DFT results

Ra<sub>2</sub>TeF<sub>2</sub> (I4/mmm), (100) surface plane, d<sub>slab</sub> = 8.9 Å / PBEsol / conduction band minimum below the vacuum level: 1.89 eV
Au (gold), Zr on a lattice site (Zr<sub>Au</sub>), 1 out of 27 / LDA (remark: doubtful: it includes the strain energy of another functional's geometry) / substitution energy: -1.64 eV
Pd2In (Pnma), (100) surface, 11.3 Å film / r2SCAN / surface energy γ: 1.26 J m⁻²
LiHTe (Pmc2<sub>1</sub>) / PBEsol / lattice parameter a: 6.781 Å / cell parameter along the b axis: 4.445 Å / c: 8.886 Å / D<sub>calc</sub>: 3.362 g/cm^3 / mean nearest-neighbour distance: 2.055 Å / smallest interatomic separation: 1.684 Å